## VTiHfSe<sub>6</sub> [Cm, No. 8], isolated sheet, 2-layer
rVV10 results
cleavage energy E<sub>cl</sub>: 0.4 J m-2